* lithium platinum boride (LiPt2B2) in I4/mmm: r²SCAN ρ_calc 11.87 g cm⁻³, energy relative to competing phases 48 meV atom⁻¹, atomisation energy per atom 5.46 eV atom⁻¹, electronic density of states at the Fermi level N(EF) 0.42 per eV per atom
* magnesium nickel oxide (Mg7Ni3O9) in P2/m: r²SCAN ρ_calc 4.55 g cm⁻³, energy relative to competing phases 71 meV atom⁻¹, atomisation energy per atom 5.09 eV atom⁻¹, electronic density of states at the Fermi level N(EF) 0.04 per eV per atom
* Al2ReO3(CN)3 in R3: PBEsol ρ_calc 4.26 g cm⁻³, electronic density of states at the Fermi level N(EF) 0.34 per eV per atom
* LiBe2(BO3)F2 in P321: r²SCAN ρ_calc 2.06 g cm⁻³, atomisation energy per atom 5.72 eV atom⁻¹
* lead tin fluoride (PbSnF6) in R-3: optB86b-vdW ρ_calc 6.70 g cm⁻³, energy relative to competing phases -41 meV atom⁻¹
* wulfenite (PbMoO4) in I4_1/a: PBE ρ_calc 6.52 g cm⁻³, energy relative to competing phases -75 meV atom⁻¹, atomisation energy per atom 5.46 eV atom⁻¹ [measured: density = 6.95 g/cm³ (X-ray density)]
* La6OsBi2 in P-62m: r2SCAN+rVV10 ρ_calc 8.32 g cm⁻³, energy relative to competing phases 55 meV atom⁻¹, atomisation energy per atom 4.99 eV atom⁻¹, electronic density of states at the Fermi level N(EF) 0.78 per eV per atom
* nickel vanadium oxide (Ni3V2O8) in R-3m: r2SCAN+rVV10 ρ_calc 4.99 g cm⁻³, atomisation energy per atom 5.63 eV atom⁻¹ [measured: Ni3V2O8 (Cmce): density = 4.86 g/cm³ (powder, X-ray density, X-ray and neutron diffraction)]